Within PBEsol+DMFT at 600 K with no U on the anions, mullite-type Fe4Bi2O9 is found to have an E(α = 5 μm⁻¹) in DMFT (insulator) of 2.6 eV, a DMFT-calculated linear absorption coefficient for 633 nm light of 1.3 per μm, a DMFT-calculated reflectivity R at λ = 633 nm of 16 %, a paramagnetic band gap in the DMFT optical calculation of 1.6 eV and an α_sol (200 nm film, DMFT) of 24 %. Experiment gives Fe4Bi2O9 (Pbam) a band gap of 2.1 eV (approximate value).